First-principles data

- an As dangling bond (backed by two Ga and one In) with added H near the interface of Al2O3 on In0.5Ga0.5As(110), 0.6 Å into the In0.5Ga0.5As from interface 1, the upper (110) face of In0.5Ga0.5As against Al2O3: HISS (remark: one site in one model; one charge is only metastable; a lower structure may be missing; the same calculation in HSE06 missed its lab check) transition level above valence band of In0.5Ga0.5As (+1/0) -0.14 eV